formula, space group, case, theory, remark, result
Sr2CuInO3S, P4/nmm, -, vdW-DF-cx, -, median photon energy of the optical transitions 6.087 eV
monoclinic NiN₄H₆O₄, C2/m, at 6 gigapascals, rev-vdW-DF2, -, median photon energy of the optical transitions 4.910 eV
rhombohedral Sn₂Os₃Nb₂, R3m, under uniaxial strain of -1% in the [0001] direction, GGA-PBEsol, -, median photon energy of the optical transitions 2.568 eV; elastic strain energy 1.491 meV per atom; tension-positive uniaxial stress -2.702 GPa
monoclinic CuBSSe, Cc, ε_biax = -0.8% in the (100) plane, r²SCAN, -, "median photon energy of the optical transitions 5.424 eV; elastic strain energy 1.537 meV per atom; average in-plane normal stress (+ tensile, − compressive) -1.925 GPa"
ε-Bi₂O₃, -, under uniaxial strain of +2% in the [100] direction, GGA-PBEsol, -, median photon energy of the optical transitions 5.665 eV; elastic strain energy 0.260 meV per atom; tension-positive uniaxial stress 0.381 GPa
In4GaB2P7, Imm2, +2% biaxial strain in the (010) plane, r²SCAN, -, "median photon energy of the optical transitions 4.334 eV; elastic strain energy 7.465 meV per atom; average in-plane normal stress (+ tensile, − compressive) 2.953 GPa"
Mg2Ge5ZnO8, P4mm, at 0.5 GPa, rev-vdW-DF2, -, median photon energy of the optical transitions 5.043 eV
monoclinic Al₂SrO₄, -, -, GGA-PBEsol, -, median photon energy of the optical transitions 10.56 eV
trigonal Al₆NP₄As, P3m1, at 8 gigapascals, optB86b-vdW, -, median photon energy of the optical transitions 5.023 eV
monoclinic Ga₇P₂As₃Sb₂, Cm, at 0.5 gigapascals, r²SCAN, -, median photon energy of the optical transitions 4.101 eV
cubic inverse perovskite Ca₃GeO, -, ε_biax = +2% in the (001) plane, r²SCAN, doubtful, median photon energy of the optical transitions 2.326 eV
orthorhombic CN₆O, Pnma, -, r2SCAN+D3(BJ), -, median photon energy of the optical transitions 6.765 eV
orthorhombic Sn₂Al₂AgLiSe₈, Imm2, under uniaxial strain of +1.5% in the [001] direction, r²SCAN, -, median photon energy of the optical transitions 4.681 eV; elastic strain energy 0.612 meV per atom; tension-positive uniaxial stress 0.571 GPa
rhombohedral Sn₂RbCsO₃, R3̄m, -, BEEF-vdW, -, median photon energy of the optical transitions 4.522 eV
trigonal Zn₃Mg₃Se₅Te, P3m1, keeping the Cd₃Zn₃Se₅Te lattice, GGA-PBEsol, -, median photon energy of the optical transitions 5.116 eV
β-SnS, Cmcm, under uniaxial strain of -1.6% in the [010] direction, SCAN, -, median photon energy of the optical transitions 2.731 eV
β-BiAgSe₂, -, -, GGA-PBEsol, -, median photon energy of the optical transitions 2.119 eV
tetragonal B₅H₉, I4mm, -, r2SCAN+D3(BJ), -, median photon energy of the optical transitions 10.12 eV
ZnGeP2, Pmn21, -, r²SCAN, -, median photon energy of the optical transitions 3.936 eV; energy relative to the ordered I4̄2d structure 68.00 meV per atom
rhombohedral Fe₃TiHfAs₂, R3m, -, GGA-PBEsol, -, median photon energy of the optical transitions 2.156 eV
trigonal PbHgS, P3m1, keeping the HgGeS lattice, r2SCAN+rVV10, -, median photon energy of the optical transitions 2.552 eV
InAl5As4P2, P3m1, at 6 GPa, HSE06+BSE, -, median photon energy of the optical transitions 4.703 eV
rhombohedral HfSiC₂, R3m, under uniaxial strain of +2.25% in the [0001] direction, mTASK, -, median photon energy of the optical transitions 5.829 eV
monoclinic Hg₆PbMgSe₈, Pm, -, r²SCAN, -, median photon energy of the optical transitions 3.641 eV
orthorhombic ScYO₃, Pnma, -, r²SCAN, -, median photon energy of the optical transitions 8.865 eV
CaSnO3, R-3, +1.5% shear strain between [1-100] and [11-20], r²SCAN, -, median photon energy of the optical transitions 9.592 eV; elastic strain energy 0.597 meV per atom; shear stress 0.948 GPa
tetragonal AlKSe₂, I4/mcm, ε_biax = +1.2% in the (001) plane, revTPSS, -, "median photon energy of the optical transitions 6.154 eV; elastic strain energy 1.171 meV per atom; average in-plane normal stress (+ tensile, − compressive) 0.601 GPa"
CdGa2Te4, P-42m, -, GGA-PBEsol, -, median photon energy of the optical transitions 3.490 eV
Na2ZnSiSe4, I-42m, -, r²SCAN, -, median photon energy of the optical transitions 6.239 eV
LiCa2AgCl6, R3, -, r²SCAN, -, median photon energy of the optical transitions 9.724 eV
orthorhombic SO₂, Aea2, -, TASK, -, median photon energy of the optical transitions 11.06 eV
4H-ZnS, P63mc, +1% biaxial strain in the (11-20) plane, v2-sregTM, -, median photon energy of the optical transitions 6.303 eV